{"compound": "γ′-Fe4C", "system": "+2% isotropic strain within the (001) plane", "method": "PBE", "magnetic moment [μB per atom]": 1.63}
{"compound": "α-Fe", "system": "+4.5% isotropic strain within the (111) plane", "method": "WC", "magnetic moment [μB per atom]": 2.19, "lab value": "unstrained Fe (Im-3m): saturation moment per atom = 2.22 μB (bulk)"}